Computed values

1. SbBiCl4I4 (No. 47), lattice fixed to that of SbNbCl4I4: GGA-PBEsol theoretical E_gap 0.00 eV
2. WSSe, nanosheet: HSE03 theoretical E_gap 2.22 eV
3. wurtzite AlSb: HSEsol theoretical E_gap 1.59 eV; vs measured: AlSb (phase not stated): band gap = 1.6 eV (indirect, approximate absorption edge, optical absorption)
4. SrAl2ZrO6 (No. 123), at 6 gigapascals: GGA-PBEsol theoretical E_gap 1.75 eV